Task: estimate the DFT (r2SCAN) result for Fr$_2$Pb$_2$Ge$_2$O$_7$ (P$\bar{3}$m1).
Answer: volume per atom 20.9 Å³ per atom